DFT results

According to PBEsol on HSE06 geometries, interstitial Rh ($\mathrm{Rh_{i}}$) in beta-Si$_{3}$N$_{4}$ (space group P6$_{3}$/m) (charge 0, spin 1/2, about C1 symmetry, nucleus: N with 3 Si at 1.75 Å and 1 Rh at 2.38 Å, 2.38 Å from the atom with the most spin) has a ¹⁴N Fermi contact hyperfine constant of 5.14 MHz, an axial part b of the ¹⁴N hyperfine interaction (A∥ = a$_{iso}$ + 2b) of 1.75 MHz, a ¹⁴N quadrupole coupling constant e²qQ/h of -1.18 MHz and a N↑ − N↓ in the atom's Voronoi cell of 0.028 electrons.